NaAsCO (space group #160) by r2SCAN -> theoretical density 1.801 g/cc, average nearest-neighbor distance ⟨d_NN⟩ 1.762 Å, a 5.043 Å, As-site bond distance averaged over the first neighbor shell 1.756 Å
AlB2N2P (space group I-4m2), -1.2% uniaxial strain along [100] by PBEsol (remark: doubtful) -> c-axis component of the lattice thermal conductivity tensor at 300 K 59.67 W/m·K
beta-PbO2 (space group P42/mnm), at 1.5 GPa by PBEsol -> lowest zone-center optical phonon frequency (negative if imaginary) -37.41 cm-1
CaCu5-type YCu₅ by PBEsol -> resistivity ρ at 300 K 10.0 μΩ·cm